DFT results

* Sr<sub>2</sub>SnTiO<sub>6</sub> (space group I4/m): DFT (PBEsol) (remark: without LO-TO splitting) highest zone-center phonon 784 cm-1
* Ni2Cu3 (space group C2/m), -4.5% biaxial strain in the (001) plane: DFT (r2SCAN) longest distance from Cu to its first shell of neighbours 2.622 Å, strain normal to the (001) plane 5.496 %
* cobalt(II) chloride (CoCl<sub>2</sub>), sheet, biaxial in-plane strain ε = +3.6%: LDA (VWN)+U largest spin moment on one atom 2.658 μB
* Na<sub>3</sub>Hg (space group I4/mmm), same cell size and shape as Ce<sub>3</sub>Hg: DFT (PBEsol) mean distance to the nearest neighbour 3.246 Å, mean distance from the Na site to its 12 nearest neighbours 3.272 Å